Computed values

| Compound | Functional | Remark | Result |
|---|---|---|---|
| the gas-phase dissociation Ge(O)H → GeO + H | CCSD(T)//ωB97X-D3(BJ) | not checked against measurements | bond dissociation energy at 0 K 0.57 eV |
| reaction Mo(PhMe)* + O* → Mo(cyclo[C(CH2)CHCHCHCHCH])* + OH* on Mo(110) | harmonic transition-state theory on rev-vdW-DF2 | this method missed its lab check on barriers; the barrier may be far too high, as the path may not begin at the reactant's lowest pose | log10 of the forward reaction rate per site in s⁻¹ at unit coverages and 200 °C -7.7; log10 of the forward reaction rate per site in s⁻¹ at unit coverages and 300 °C -4.2; log10 of the forward reaction rate per site in s⁻¹ at unit coverages and 400 °C -1.7; log10 of the backward rate constant in site⁻¹ s⁻¹ at 300 °C and unit coverages -0.7 |